First-principles data

Eu2Zn4Si3Ge in Amm2, no. 38 by r2SCAN (remark: doubtful: it includes the strain energy of another functional's geometry) -> EuZn2Si2–EuZn2Ge2 mixing energy (I4/mmm endmembers as reference) 1.078 meV atom⁻¹